First-principles data

| Formula | Space group | System | Theory | Remark | Result |
|---|---|---|---|---|---|
| Ir3Sn7 | Im-3m | (100) surface, ending in half a plane of Sn over IrSn4 | r2SCAN | - | work function Φ 4.5 eV |
| 4H-CSi | P63mc, hexagonal | native C interstitial paired with interstitial F (C_i–F_i) | HSE06 | the host may rearrange around C_i–F_i(0) | (0/-1) acceptor level above the valence band 2.52 eV; (0/-1) acceptor level below the conduction band 0.62 eV |
| bulk Janus 3R-MoSSe | - | F at the Se position (F_Se), in the growth environment that most promotes this defect | r²SCAN+rVV10 with HSE06 band edges | - | defect formation energy ΔHD,q (q = +1, EF = EV) 0.70 eV; defect formation energy ΔHD,q (q = 0, EF = EV) 1.35 eV; defect formation energy ΔHD,q (q = -1, EF = EV) 2.53 eV |
| Hf5Si3(0001) surface | P63/mcm, hexagonal | half a plane of Hf termination above Hf3Si3 | r2SCAN | - | shift of the outer Hf atoms toward the vacuum, relative to the slab midplane -0.03 angstrom |
| GaInO4Zn | P2/m, monoclinic | Al at the Zn position paired with Li at the Zn position (Al_Zn–Li_Zn), modeled as an ordered alloy | PBE0 | - | (+1/0) donor level above the valence band 0.60 eV |
| RhSSn | P21/c, monoclinic | S vacancy (V_S) | r²SCAN with HSE06 band edges | further charges may be stable | (0/-2) transition level above the valence band 0.42 eV; (0/-2) transition level below the conduction band 0.13 eV |
| fluorite-type CoF2(111) surface | - | F termination above Co, from the bulk band edges | HSE06 | - | ionization potential 8.2 eV |
| Nb1.25Ta0.75O5 | C2/c, monoclinic | chemically disordered alloy | r2SCAN | - | volume per atom 12 Å³/atom |
| Ba2Si | Pnma, orthorhombic | Ba vacancy (V_Ba), 4c site at fractional coordinates (0.02, 0.25, 0.17), growth optimized for forming this defect | r²SCAN with HSE06 band edges | further charges may be stable | defect formation energy ΔHD,q (q = +2, EF = EV) 1.93 eV; defect formation energy ΔHD,q (q = +1, EF = EV) 2.01 eV; defect formation energy ΔHD,q (q = 0, EF = EV) 1.93 eV; defect formation energy ΔHD,q (q = -1, EF = EV) 1.94 eV; defect formation energy ΔHD,q (q = -2, EF = EV) 1.96 eV |
| O9Pb3Ti2Zr | Cm, monoclinic | Ti vacancy (V_Ti), 2a site (0.65, 0, 0.17), most favorable growth conditions for the defect | r²SCAN with HSE06 band edges | further charges may be stable | defect formation energy at mid-gap 0.52 eV |
| Ba2GeS10Sb4 | P42/mbc, tetragonal | Te at the Sb position (Te_Sb), 8h site at (0.13, 0.41, 0), under the most favorable growth conditions for the defect | r²SCAN+rVV10 with HSE06 band edges | further charges may be stable | defect formation energy at mid-gap 0.35 eV |
| Ca2TaN3 | Cmc21 | (100) surface, ending in Ca over N, from the bulk band edges | r2SCAN | - | EA -0.2 eV |